a-In–Ga–Zn–O with cation ratio In:Ga:Zn = 3:1:1, O atom (bonded to 2 In and 1 Zn; 2.73 Å from the defect) at an O vacancy holding two H (charge 0; as two H on metals; the missing O was bonded to 2 In and 2 Zn; nearest metals Zn at 1.9 Å, In at 2.2 Å, Zn at 2.5 Å, In at 2.5 Å and Zn at 3.0 Å)
functional: HSE06 on r²SCAN geometries
remark: such values missed their lab check; a learned potential made the glass; the sign means little, as η is near 1
C_Q (e²qQ/h) of ¹⁷O: 3.26 MHz

zinc-blende BN, Cl on the N site (Cl_N), charge +2, no free-carrier scattering, 1e20 defects/cm³
functional: PBEsol (partly with r²SCAN force constants) + T-matrix and Boltzmann transport
remark: the same calculation in r2SCAN missed its lab check on dopants that give free carriers; the defect's scattering is probably a little low; from a small supercell, whose images affect the defect strongly
reduction in lattice thermal conductivity at 300 K: 48 %
extra thermal resistivity at T = 300 K: 1.1 m K/kW